Fe<sub>Sn</sub> in rutile O<sub>2</sub>Sn (charge +1, spin 3/2, about D2h symmetry, nucleus: Sn with 6 O at 2.06 to 2.09 Å, 5.86 Å from the atom with the most spin, mean of 4 alike) was studied in PBEsol on HSE06 geometries (remark: the ground state is unsure; the isotropic part lacks core polarization), where its isotropic ¹¹⁹Sn hyperfine coupling constant A<sub>iso</sub> equals -3.66 MHz and its anisotropic ¹¹⁹Sn hyperfine coupling constant b (A∥ = a + 2b) equals -0.58 MHz.